First-principles data

Within r²SCAN+rVV10, the Lu-Cu compound LuCu (Cmcm, orthorhombic) is found to have a ΔH_f of -0.3 eV per atom.

Within r2SCAN, Mg13Ti5O12N6 (C2/m, monoclinic) is found to have a net magnetization of 0.0 Bohr magnetons per atom.

Within r²SCAN+rVV10, magnesium beryllium hydride (MgBeH4) (I41/amd, tetragonal) is found to have a mean refractive index change per unit pressure of 3.35 10⁻³ per GPa, a maximum stress-optic coefficient of 3.59 per TPa, a highest AO figure of merit for longitudinal acoustic waves of 0.96 10⁻¹⁵ s³/kg and a max. Brillouin FOM (n⁷p²/ρv) of 108 10⁻⁹ m² s/kg.

calcium antimonide (Ca2Sb) (I4/mmm, tetragonal) was studied in r2SCAN, where its net magnetization equals 0.0 Bohr magnetons per atom.

CsGeTe2 (P21/c, monoclinic) (temperature: 300) was studied in r²SCAN+rVV10, where its largest eigenvalue of κ_lat (r2SCAN, phonon BTE, T = 300 K) equals 0.94 W/m-K, its isotropic average of the lattice thermal conductivity tensor at 300 K without isotopic disorder (phonon Boltzmann equation, r2SCAN meta-GGA) equals 0.68 W/m-K, its τ_4ph⁻¹/τ_tot⁻¹ for heat-carrying modes (r2SCAN-BTE, T = 300 K) equals 9.2 %, its phonon MFP at 50% of cumulative κ_L at 300 K from the Boltzmann transport equation with r2SCAN equals 8.6 nm, its lattice thermal conductivity κ_a at 300 K from r2SCAN BTE calculations equals 0.94 W/m-K and its phonon thermal conductivity along b at 300 K from r²SCAN Boltzmann transport calculations equals 0.47 W/m-K.

Within r²SCAN with the gap of HSE06, with independent particles, strontium niobium nitride (SrNb2N4) (Pnma, orthorhombic) is found to have a film extinction coefficient at 193 nm of 1.39 and an index of refraction of the film at 193 nm of 2.04.

BaCd4Se2S3 (P-4m2) was studied in HSE06, where its calculated energy gap equals 2.2 eV.

Within HSE06, strontium zinc arsenide (SrZn2As2) (P-3m1, trigonal) is found to have a calculated energy gap of 1.1 eV.